Formula	Symmetry	Method	Density [g/cm³]	Energy above competing phases [meV/atom]	Cohesive energy [eV/atom]
rhombohedral KPt2Te3	R-3m	DFT (r2SCAN)	7.37	-42	3.85